Simulation summary

[ωB97M-V//ωB97X-D3(BJ)] gaseous NbO(OH), name: hydroxooxoniobium (remark: not checked against measurements): ionisation energy (vertical) = 7.43 eV, adiabatic ionization energy (AIE) = 7.29 eV
[r2SCAN-D4//ωB97X-D3(BJ)] gaseous Ru(CO)5, name: pentacarbonylruthenium (remark: not checked against measurements): ionisation energy (vertical) = 8.68 eV, adiabatic ionization energy (AIE) = 7.79 eV, EA_adiab = 1.01 eV, vertical detachment energy of the anion = 2.18 eV